Simulation summary

crystal & space group & case & method & remark & result \\
\hline
In3Al2P4As & R3m & (11-20) surface, 8.1 Å film & PBEsol+D3(BJ) & - & IP 5.26 eV \\
Sb2SSeTe & R3m & - & r2SCAN+D3(BJ) & doubtful & mh* (harmonic average over directions) 0.296 mₑ \\
BaSi (barium monosilicide) & - & thin film exposing the (001) face, ca. 10 Å thick, outermost barium exchanged for lanthanum & PBEsol & - & mean nearest-neighbor separation 2.832 Å; distance between the outermost atomic planes 8.183 Å; nearest-neighbor distance between a substituted site and the rest of the film 3.065 Å \\
CdMgTe2 & I-42d & (110) surface, 9.1 Å thick & r2SCAN & - & calculated Eg^dir 2.526 eV \\